Task: estimate the PBEsol on HSE06 geometries result for a Ru_Ti center in antiferrodistortive TiSrO3 (charge -1, spin 1/2, about C4h symmetry, nucleus: Ru with 6 O at 1.99 to 2.03 Å, part of the defect and with the most spin) (remark: not checked against measurements; some of the distortion may be the host's own).
Answer: ¹⁰¹Ru quadrupole coupling constant CQ -124 MHz

Q: What does DD-PBE0 on HSE06 geometries give for Ru on Sn's site in rutile SnO2 in P42/mnm (charge 0, spin 1, about D2h symmetry, nucleus: Ru with 6 O at 1.98 to 2.01 Å, part of the defect and with the most spin) (remark: not checked against measurements)?
A: The ¹⁰¹Ru quadrupole coupling constant CQ is 199 MHz.